Relaxed structures from a DFT study of the etch step *Zr + *OH + HCl(g) + H2O(g) → *Zr-Cl + H2O(g) + H2O(g) (HCl turning OH into H2O, with H2O as the proton's relay) on hydroxylated monoclinic ZrO2(001), with 7.5 bridging OH per nm²

They can include metastable forms, forms that only their symmetry keeps from distorting, and reference structures, such as a clean host or a free molecule. Many lattices were held, and may come from another functional. Learned potentials proposed many of the starting structures, and made any amorphous part.

A slab (1 Cl, 19 H, 73 O and 32 Zr atoms), relaxed in r2SCAN+rVV10 with the first 36 atoms held:
125
Lattice="10.2553 0 0 0 10.4642 0 0 0 27.5" pbc="T T F"
H 3.344 1.965 6.001
H 8.471 1.965 6.001
H 3.344 7.197 6
H 8.47 7.197 6.002
O 3.894 1.322 6.456
O 9.021 1.323 6.457
O 3.893 6.554 6.456
O 9.021 6.554 6.457
H 0.603 0.282 6.557
H 5.73 0.278 6.562
H 0.602 5.511 6.561
H 5.73 5.51 6.561
O 4.349 3.903 6.783
O 9.478 3.904 6.783
O 4.349 9.136 6.783
O 9.477 9.136 6.783
O 1.222 0.825 7.076
O 6.349 0.824 7.077
O 1.222 6.057 7.077
O 6.349 6.056 7.077
Zr 3.026 5.014 7.702
Zr 8.153 5.014 7.702
Zr 3.026 10.246 7.702
Zr 8.154 10.246 7.702
Zr 5.121 2.435 7.93
Zr 10.249 2.435 7.93
Zr 5.122 7.667 7.93
Zr 10.249 7.667 7.93
O 1.74 3.493 8.247
O 6.868 3.492 8.246
O 1.74 8.725 8.247
O 6.868 8.724 8.246
O 3.649 1.244 9.036
O 8.777 1.244 9.037
O 3.649 6.476 9.036
O 8.777 6.476 9.037
O 9.203 3.925 9.338
O 4.072 9.157 9.334
O 9.197 9.155 9.338
O 4.065 3.921 9.354
O 0.861 1.642 9.845
O 5.996 1.635 9.83
O 0.864 6.873 9.841
O 5.992 6.865 9.835
Zr 7.628 2.8 10.234
Zr 2.502 8.034 10.236
Zr 7.627 8.029 10.239
Zr 2.491 2.804 10.254
Zr 4.761 0.232 10.672
Zr 9.887 0.22 10.674
Zr 4.762 5.458 10.677
Zr 9.907 5.453 10.679
O 1.335 4.292 11.011
O 6.438 4.273 10.995
O 1.311 9.511 10.994
O 6.435 9.51 10.994
O 3.189 1.346 11.638
O 8.323 1.345 11.624
O 3.193 6.575 11.63
O 8.332 6.568 11.629
O 8.796 3.881 11.916
O 3.661 9.123 11.907
O 8.781 9.115 11.925
O 3.666 3.897 11.986
O 5.541 0.956 12.544
O 5.555 6.182 12.535
O 0.406 0.928 12.558
O 0.422 6.156 12.572
Zr 2.12 5.009 12.928
Zr 7.219 4.986 12.872
Zr 2.096 10.228 12.871
Zr 7.215 10.222 12.877
Zr 4.351 2.415 13.345
Zr 9.477 2.422 13.289
Zr 9.461 7.638 13.309
Zr 4.363 7.664 13.288
O 0.919 3.529 13.672
O 5.999 3.566 13.701
O 0.86 8.8 13.688
O 5.998 8.822 13.701
O 2.753 1.298 14.243
O 7.924 1.277 14.214
O 7.875 6.511 14.219
O 2.81 6.555 14.229
O 8.353 3.957 14.49
O 3.211 9.225 14.482
O 8.338 9.19 14.524
O 3.228 3.999 14.683
O 5.104 6.989 15.247
O 5.121 1.687 15.279
O 10.226 1.751 15.312
O 10.19 6.981 15.271
Zr 1.678 2.786 15.598
Zr 6.869 2.759 15.59
Zr 1.696 8.001 15.57
Zr 6.855 8.021 15.647
Zr 3.81 0.203 15.861
Zr 8.946 0.201 15.861
Zr 8.923 5.447 15.851
Zr 3.887 5.567 15.984
O 5.609 4.293 16.413
O 0.517 4.437 16.388
O 0.518 9.644 16.434
O 5.628 9.653 16.439
H 1.139 5.184 16.628
O 2.236 6.418 16.709
O 7.641 1.325 16.787
O 2.581 1.422 16.823
O 7.689 6.615 16.793
O 2.961 9.057 17.044
H 6.239 10.188 16.978
O 8.069 3.9 17.08
H 6.089 4.713 17.148
O 8.078 9.165 17.119
H 1.117 10.095 17.051
O 2.942 3.9 17.387
H 3.378 3.064 17.629
H 8.594 3.256 17.565
H 3.526 8.45 17.555
H 8.581 8.479 17.569
H 2.545 4.33 18.225
Cl 4.742 6.552 18.3
H 2.717 5.988 19.084
O 2.114 5.274 19.385
H 2.47 5.012 20.242

A slab (1 Cl, 19 H, 73 O and 32 Zr atoms), relaxed in r2SCAN+rVV10 with the first 36 atoms held:
125
Lattice="10.2553 0 0 0 10.4642 0 0 0 27.5" pbc="T T F"
H 3.344 1.965 6.001
H 8.471 1.965 6.001
H 3.344 7.197 6
H 8.47 7.197 6.002
O 3.894 1.322 6.456
O 9.021 1.323 6.457
O 3.893 6.554 6.456
O 9.021 6.554 6.457
H 0.603 0.282 6.557
H 5.73 0.278 6.562
H 0.602 5.511 6.561
H 5.73 5.51 6.561
O 4.349 3.903 6.783
O 9.478 3.904 6.783
O 4.349 9.136 6.783
O 9.477 9.136 6.783
O 1.222 0.825 7.076
O 6.349 0.824 7.077
O 1.222 6.057 7.077
O 6.349 6.056 7.077
Zr 3.026 5.014 7.702
Zr 8.153 5.014 7.702
Zr 3.026 10.246 7.702
Zr 8.154 10.246 7.702
Zr 5.121 2.435 7.93
Zr 10.249 2.435 7.93
Zr 5.122 7.667 7.93
Zr 10.249 7.667 7.93
O 1.74 3.493 8.247
O 6.868 3.492 8.246
O 1.74 8.725 8.247
O 6.868 8.724 8.246
O 3.649 1.244 9.036
O 8.777 1.244 9.037
O 3.649 6.476 9.036
O 8.777 6.476 9.037
O 4.075 3.926 9.337
O 4.069 9.156 9.338
O 9.2 9.157 9.333
O 9.192 3.921 9.354
O 0.868 1.635 9.83
O 5.988 1.643 9.845
O 0.865 6.866 9.835
O 5.992 6.873 9.84
Zr 2.5 2.8 10.233
Zr 2.499 8.029 10.239
Zr 7.63 8.035 10.237
Zr 7.619 2.804 10.254
Zr 4.759 0.221 10.674
Zr 9.889 0.232 10.672
Zr 4.78 5.454 10.678
Zr 9.889 5.458 10.677
O 1.311 4.274 10.995
O 6.463 4.293 11.011
O 1.308 9.511 10.994
O 6.439 9.512 10.993
O 3.195 1.345 11.623
O 8.317 1.346 11.638
O 3.205 6.569 11.629
O 8.321 6.575 11.63
O 3.669 3.881 11.916
O 3.653 9.115 11.925
O 8.789 9.123 11.906
O 8.794 3.897 11.987
O 0.414 0.956 12.545
O 0.427 6.182 12.535
O 5.534 0.929 12.558
O 5.549 6.156 12.572
Zr 2.091 4.987 12.872
Zr 7.248 5.01 12.929
Zr 2.088 10.223 12.876
Zr 7.224 10.229 12.871
Zr 4.35 2.423 13.289
Zr 9.479 2.416 13.345
Zr 4.334 7.639 13.309
Zr 9.491 7.665 13.288
O 6.046 3.53 13.673
O 0.872 3.566 13.701
O 0.871 8.822 13.701
O 5.989 8.8 13.688
O 2.796 1.279 14.213
O 7.881 1.299 14.242
O 2.749 6.512 14.219
O 7.937 6.557 14.229
O 3.226 3.958 14.49
O 3.211 9.191 14.523
O 8.339 9.226 14.482
O 8.356 4.001 14.682
O 10.232 6.991 15.248
O 10.248 1.69 15.281
O 5.098 1.753 15.312
O 5.063 6.983 15.273
Zr 1.742 2.76 15.591
Zr 6.807 2.786 15.6
Zr 1.728 8.021 15.648
Zr 6.824 8.002 15.571
Zr 3.819 0.202 15.86
Zr 8.939 0.203 15.86
Zr 3.797 5.447 15.851
Zr 9.014 5.568 15.983
O 0.482 4.293 16.415
O 5.645 4.437 16.391
O 5.647 9.649 16.433
O 0.502 9.654 16.439
H 6.267 5.184 16.631
O 7.365 6.419 16.71
O 2.513 1.325 16.787
O 7.703 1.416 16.82
O 2.561 6.614 16.793
O 8.09 9.058 17.043
H 6.248 10.114 17.037
H 1.113 10.192 16.975
O 2.944 3.9 17.08
H 0.964 4.716 17.147
O 2.953 9.165 17.118
O 8.073 3.898 17.383
H 8.526 3.071 17.623
H 3.469 3.253 17.56
H 3.458 8.479 17.567
H 8.653 8.451 17.556
H 7.684 4.325 18.229
Cl 9.873 6.557 18.3
H 7.9 5.96 19.114
O 7.284 5.249 19.4
H 7.638 4.961 20.249

A slab (1 Cl, 15 H, 71 O and 32 Zr atoms), relaxed in r2SCAN+rVV10 with the first 36 atoms held:
119
Lattice="10.2553 0 0 0 10.4642 0 0 0 27.5" pbc="T T F"
H 3.344 1.965 6.001
H 8.471 1.965 6.001
H 3.344 7.197 6
H 8.47 7.197 6.002
O 3.894 1.322 6.456
O 9.021 1.323 6.457
O 3.893 6.554 6.456
O 9.021 6.554 6.457
H 0.603 0.282 6.557
H 5.73 0.278 6.562
H 0.602 5.511 6.561
H 5.73 5.51 6.561
O 4.349 3.903 6.783
O 9.478 3.904 6.783
O 4.349 9.136 6.783
O 9.477 9.136 6.783
O 1.222 0.825 7.076
O 6.349 0.824 7.077
O 1.222 6.057 7.077
O 6.349 6.056 7.077
Zr 3.026 5.014 7.702
Zr 8.153 5.014 7.702
Zr 3.026 10.246 7.702
Zr 8.154 10.246 7.702
Zr 5.121 2.435 7.93
Zr 10.249 2.435 7.93
Zr 5.122 7.667 7.93
Zr 10.249 7.667 7.93
O 1.74 3.493 8.247
O 6.868 3.492 8.246
O 1.74 8.725 8.247
O 6.868 8.724 8.246
O 3.649 1.244 9.036
O 8.777 1.244 9.037
O 3.649 6.476 9.036
O 8.777 6.476 9.037
O 4.068 3.923 9.344
O 9.199 3.923 9.337
O 4.071 9.159 9.34
O 9.194 9.153 9.34
O 0.864 1.637 9.832
O 5.997 1.625 9.833
O 0.868 6.869 9.836
O 6 6.856 9.826
Zr 2.49 2.808 10.242
Zr 7.631 2.793 10.238
Zr 2.503 8.032 10.241
Zr 7.625 8.027 10.239
Zr 4.756 0.234 10.68
Zr 9.89 0.222 10.671
Zr 4.765 5.46 10.676
Zr 9.9 5.455 10.677
O 1.32 4.285 11.007
O 6.424 4.253 11.015
O 1.314 9.505 10.994
O 6.418 9.495 11.012
O 3.191 1.348 11.631
O 8.326 1.338 11.625
O 3.196 6.57 11.638
O 8.317 6.567 11.636
O 3.659 3.896 11.944
O 8.791 3.885 11.912
O 3.663 9.116 11.926
O 8.771 9.114 11.926
O 0.434 0.943 12.523
O 5.561 6.195 12.531
O 5.546 0.98 12.565
O 0.414 6.175 12.551
Zr 2.113 5.026 12.91
Zr 7.222 4.978 12.877
Zr 2.102 10.233 12.867
Zr 7.203 10.206 12.874
Zr 9.516 2.426 13.292
Zr 4.323 2.456 13.323
Zr 4.36 7.643 13.328
Zr 9.449 7.634 13.314
O 0.917 3.557 13.681
O 0.826 8.831 13.687
O 5.962 8.844 13.745
O 5.962 3.626 13.75
O 2.78 1.328 14.225
O 7.922 1.256 14.203
O 7.844 6.492 14.24
O 2.754 6.597 14.244
O 8.407 3.904 14.493
O 3.178 9.246 14.497
O 8.32 9.178 14.54
O 3.223 4.052 14.568
O 0.002 1.713 15.245
O 10.179 6.951 15.229
O 5.073 1.762 15.343
O 5.106 6.932 15.286
Zr 6.884 2.642 15.494
Zr 1.721 2.777 15.606
Zr 1.638 8.049 15.57
Zr 6.83 8.045 15.671
Zr 8.86 5.462 15.848
Zr 3.779 0.204 15.882
Zr 8.97 0.216 15.867
Zr 3.7 5.581 16.021
O 0.364 4.359 16.463
O 0.492 9.656 16.465
O 5.602 9.656 16.48
O 7.141 4.301 16.678
O 2.383 1.24 16.772
O 7.77 1.457 16.792
O 2.181 6.497 16.758
O 7.84 6.782 16.843
H 0.98 5.014 16.861
H 1.133 10.258 16.903
O 3.028 3.811 17.007
O 2.962 9.037 17.032
H 6.198 10.067 17.129
O 8.017 9.278 17.155
H 6.606 4.784 17.342
H 3.451 8.437 17.605
H 8.495 8.579 17.615
H 3.054 3.68 17.959
Cl 4.972 5.854 18.189
